Computed values

We ran rev-vdW-DF2 on an ordered monolayer of the amine C6H7N (R-NH2 → RNH2*, R = phenyl) on clean Cu(100) single-crystal surface (molecules packed at 4.51 per nm², 2 to a cell) (remark: not checked against measurements) and found that its WF of the uncoated surface is 4.81 eV.
We ran rev-vdW-DF2 on cyclo[C(CCH3)CHCHCHCH] adsorbed on Co/Si-terminated CoSi2(110) (remark: the surface itself rearranges) and found that its minimum adsorbate–surface C–Si distance is 1.93 angstrom, its minimum adsorbate–surface C–Co distance is 2.16 angstrom and its maximum C–C bond distance in the adsorbate is 1.53 angstrom.
We ran r2SCAN on an O atom (bonded to 3 In and 1 Zn; to 2 In and 1 Zn without the defect; 3.07 Å from the defect) at an O vacancy (charge 0; the missing O was bonded to 3 In; nearest metals In at 1.9 Å, In at 2.0 Å, In at 2.5 Å, Zn at 3.0 Å and Zn at 3.1 Å) in amorphous oxide of In and Zn in the atomic ratio 2:1 (remark: not checked against measurements; a learned potential made the glass; with the core hole its sign may differ) and found that its initial-state O 1s binding energy relative to the average for oxygen in the defect-free film is -0.01 eV and its O 1s binding energy shift in the initial-state approximation, relative to the same atom without the defect is 0.08 eV.
We ran optB88-vdW//rev-vdW-DF2 on the reaction Ir(C2H4)2Cp(g) + 2 H2(g) → Ir(s) + 5/6 CpH(g) + 11/6 C2H4(g) + 7/6 CH4(g) (remark: this method missed its lab check, putting depositions too far uphill) and found that its electronic energy change of the reaction, ΔE is -1.53 eV, its reaction free energy at 200 °C with each gas at 1 bar is -2.19 eV, its reaction free energy at 300 °C with each gas at 1 bar is -2.37 eV and its reaction free energy at 400 °C with each gas at 1 bar is -2.54 eV.
When a lattice Sb atom given an initial recoil energy in Sb₂Te₃ (tetradymite structure, recoil atom with 6 Te bonds, 140-atom supercell at 0 K, r2SCAN+rVV10 equilibrium lattice, kicked along [-0.07 1 -0.93 -0.04], 44° off the nearest bond, line of flight 2.0 Å from the Sb atom 3.8 Å ahead, one trajectory, recoil energy 9.95 eV) is calculated with r²SCAN molecular dynamics, the distance between the recoiling atom and its original site 79.49 fs into the recoil is 2.39 angstrom, the distance between the recoiling atom and its original site 114.15 fs into the recoil is 3.03 angstrom, the distance between the recoiling atom and its original site 173.26 fs into the recoil is 3.21 angstrom, the distance between the recoiling atom and its original site 255.76 fs into the recoil is 3.38 angstrom, the distance between the recoiling atom and its original site 383.26 fs into the recoil is 3.22 angstrom and the distance between the recoiling atom and its original site 578.26 fs into the recoil is 2.43 angstrom.
We ran dielectric-dependent r²SCAN hybrid on r²SCAN geometries on Ge on B's site at the As core of the 30° Shockley partial in BAs (F-43m) (Burgers vector 1/6⟨112⟩, line along ⟨110⟩, glide plane (111), core structure: glide set, with its core atoms paired along the line, one defect per 13.5 Å of line) (remark: the same calculation in r2SCAN missed its lab check in Si; includes the potential of a charged line, which depends on the cell) and found that its dislocation binding energy with the Fermi level at the middle of the band gap, positive if attractive, defect charge +1 in the bulk and -1 at the dislocation core is 0.83 eV.
We ran HSE06 ΔSCF on r²SCAN+rVV10 geometries on an O atom (in C5H7O2; bonded to C, and to Al of the surface; accepting an H bond from O; one of 2 alike) of reacted acetylacetone (enol) (split into C5H7O2 (on Al) and H (on O)) on bare (11̄02) surface of α-Al₂O₃ (at a coverage of 0.82/nm²) (remark: other products may be lower) and found that its O 1s BE (vs. E_vac of the adsorbate-free surface, one-point calibration to experiment) is 536.91 eV and its O 1s CLS relative to the substrate component is 1.00 eV.
We ran harmonic transition-state theory on rev-vdW-DF2 on the reaction CHCHC* → C2H2* + C* on Rh(100) (remark: this method missed its lab check on barriers) and found that its log10 of the rate constant of the forward reaction in s⁻¹ at 200 °C is 10.6, its log10 of the rate constant of the forward reaction in s⁻¹ at 300 °C is 11.0, its log10 of the rate constant of the forward reaction in s⁻¹ at 400 °C is 11.3 and its log10 of the reverse rate constant in s⁻¹ at 300 °C, per site at unit coverages is 0.2.
We ran r2SCAN on Al₀.₇₅Sc₀.₂₅N in the NaCl (B1) structure containing 8.33% calcium and 8.33% hafnium on the metal sites (σ = 0, single SQS configuration, Al₂₈Sc₁₂Hf₄Ca₄N₄₈) (remark: the same calculation in r2SCAN+rVV10 missed its lab check) and found that its ΔE vs. wurtzite (B4) is 144.0 meV per formula unit.
When a boron–oxygen defect pair (BC–OC) in diamond (C) (charge -2, spin 1/2, about C1 symmetry, nucleus: B with 1 O at 1.44 Å and 3 C at 1.57 to 1.61 Å, part of the defect, 2.77 Å from the atom with the most spin) is calculated with HSE06 (remark: in a test radical the isotropic part was over 25% off the all-electron value), the smallest-magnitude principal value of the ¹¹B hyperfine tensor is 0.13 MHz, the boron-11 HFC principal value (second largest in magnitude) is -3.06 MHz, the principal ¹¹B hyperfine coupling constant with the largest absolute value is -3.82 MHz and the part of the ¹¹B hyperfine constant a_iso due to core-electron spin polarization is 0.10 MHz.
We ran HSE06 on a scandium–zinc defect pair (ScGa–ZnGa) in α-GaN (charge 0, spin 1/2, about Cs symmetry, nucleus: Sc with 4 N at 2.06 Å, part of the defect, 5.05 Å from the atom with the most spin) and found that its local spin population from Voronoi analysis is 0.008 electrons, its net s-electron spin within the atom's projector augmented-wave sphere is 0.001 electrons, its p-orbital spin population in the atom's PAW sphere is 0.002 electrons and its integrated d spin density inside the atomic PAW sphere is 0.008 electrons.
We ran r2SCAN on a cobalt-for-carbon substitution (CoC) in Si₂CN₄ (Aea2) and found that its nearest-neighbor Co-N distance (charge state 0) is 1.67 angstrom, its off-centre displacement of the Co atom at charge 0 is 1.07 angstrom, its nearest-neighbor Co-N distance (charge state -2) is 1.70 angstrom, its off-centre displacement of the Co atom at charge -2 is 0.59 angstrom, its nearest-neighbor Co-N distance (charge state -3) is 1.72 angstrom and its off-centre displacement of the Co atom at charge -3 is 1.19 angstrom.